First-principles data

Calculations on orthorhombic CsRbNa$_4$As$_2$ (space group Pmm2) with DFT (PBEsol) yield a cell volume per atom of 32.2 Å^3/atom.

With MS0, we obtain for a film with its surfaces parallel to the (010) planes of LaIrAl (≈8-Å-thick layer with the outermost Al substituted by Ga, indices in the ordered crystal's lattice basis) an E$_{vac}$ − E$_F$ of 3.03 eV.

Calculations on a neutral Hf-on-Ir antisite (12-fold site) in HfIr6Si4 (space group P-6m2) (33-atom cell) with DFT (PBEsol) yield an electronic density of states near the Fermi level (within about 0.4 eV) of 0.418 states/eV per atom.

With MACE-MPA-0 (machine-learned potential), we obtain for monoclinic Cd$_2$Hg$_2$SiGeSe$_8$ (space group C2) a cell volume per atom of 28.1 Å^3/atom.

With optPBE-vdW, we obtain for niobium substituting for ruthenium in C54 RuAl$_2$ (1 out of 8) (remark: doubtful: it includes the strain energy of another functional's geometry) a ΔE$_{sub}$ of 2.73 eV.

Calculations on a neutral vacant nickel site (site 4 of 4) in tetragonal Hf$_2$MnNi$_9$ (space group P4/mmm) (supercell size: 48 atoms) with r2SCAN meta-GGA yield an electronic density of states near the Fermi level (within about 0.4 eV) of 0.486 states/eV per atom, a spin polarization near the Fermi level of -25.78 %, a total magnetic moment per cell of 22.09 μ_B and a maximum spin magnetic moment on a single atom of 3.876 μ_B.

Calculations on orthorhombic Pt$_4$Pd$_3$ (space group Immm) with MACE-MPA-0 (machine-learned potential) yield a Hill shear modulus of 56.97 GPa, a Young's modulus E in the Hill approximation of 156.6 GPa, a Poisson's ratio from the Hill-averaged bulk and shear moduli of 0.374, a longitudinal wave velocity of the polycrystalline aggregate of 4.101 km/s, a speed of sound (shear waves, polycrystal) of 1.841 km/s and a Debye characteristic temperature from elastic data of 247.8 K.

With r2SCAN meta-GGA, we obtain for Sc6PtS2 (space group P-62m) an electronic density of states near the Fermi level (within about 0.4 eV) of 0.975 states/eV per atom, a Hill shear modulus of 23.84 GPa, a Young's modulus E in the Hill approximation of 65.65 GPa, an elastic constant C$_{11}$ of 111.0 GPa, an elastic constant C$_{12}$ of 99.61 GPa and an elastic constant C$_{13}$ of 62.51 GPa.

With DFT (PBEsol), we obtain for Ni substituting for Ru (site 4 of 4) in Ru2Co3 (space group P3m1) (25% Ni) an electronic density of states near the Fermi level (within about 0.4 eV) of 1.178 states/eV per atom, a spin polarization near the Fermi level of -11.00 %, a total magnetic moment per cell of 7.736 μ_B and a maximum spin magnetic moment on a single atom of 1.673 μ_B.

Calculations on V substituting for Hf in HfPtZn (space group P-62m) (11.1% V) with DFT (PBEsol) yield an electronic density of states near the Fermi level (within about 0.4 eV) of 0.587 states/eV per atom, a spin polarization near the Fermi level of 1.66 %, a total magnetic moment per cell of 1.824 μ_B and a maximum spin magnetic moment on a single atom of 1.556 μ_B.

With WC, we obtain for trigonal InGaTe (space group P3m1) a calculated energy gap of 0.00 eV.

With r2SCAN meta-GGA, we obtain for neutral antisite platinum on the aluminum sublattice in tetragonal RuPtAl$_2$ (space group P4/mmm) (vs. pure elements, 32 atoms/cell) a formation enthalpy of 2.66 eV.